{"compound": "ordered K0.5Li0.5AlSe2", "space_group": "I-4", "method": "HSEsol", "mean atomic volume [Å3/atom]": 25.7}
{"compound": "Li2Tl2GeTe4", "space_group": "Fmm2", "method": "r²SCAN+rVV10", "D_calc [g/cm3]": 6.39, "energy relative to the most stable decomposition products [meV/atom]": 21, "atomisation energy per atom [eV/atom]": 2.98}